Calculated properties

MgSc4Zr (P4/mmm), (101) surface, 12.4 Å film | GGA-PBEsol | electron work function 3.33 eV